When the complex formed by a nitrogen vacancy and a gallium dopant on an aluminum site in AlN (aluminum nitride) (charge -2, spin 1/2, about Cs symmetry, nucleus: Al with 4 N at 1.88 to 1.91 Å, 3.32 Å from the atom with the most spin, mean of 2 alike) is calculated with HSE (remark: the isotropic part lacks core polarization), the ²⁷Al isotropic hyperfine coupling constant is 15.5 MHz and the ²⁷Al anisotropic hyperfine constant b (A∥ = a + 2b) is 1.05 MHz.
We ran DD-PBE0 on HSE06 geometries on the complex formed by an oxygen vacancy and a hafnium dopant on an aluminum site in α-aluminum oxide (charge -1, spin 1, about C1 symmetry, nucleus: Al with 5 O at 1.88 to 2.02 Å, 3.02 Å from the atom with the most spin) (remark: the ground state is unsure; the isotropic part lacks core polarization) and found that its ²⁷Al isotropic hyperfine coupling constant is 63.7 MHz and its ²⁷Al anisotropic hyperfine constant b (A∥ = a + 2b) is 3.97 MHz.